First-principles data

1. orthorhombic PtSi in Pnma: DFT (r2SCAN) density of states within about 0.2 eV of the Fermi energy 0.218 states/eV per atom
2. Ti₃VCN₃ in R3m: WC density of states within about 0.2 eV of the Fermi energy 0.413 states/eV per atom
3. V5Ag in Cmmm: r2SCAN+rVV10 density of states within about 0.2 eV of the Fermi energy 0.893 states/eV per atom
4. Ta2Mn3Be in R-3m: DFT-PBEsol density of states within about 0.2 eV of the Fermi energy 1.148 states/eV per atom, Hill shear modulus 110.5 GPa, E_VRH 289.7 GPa, C11 410.5 GPa, C12 218.4 GPa, C13 158.1 GPa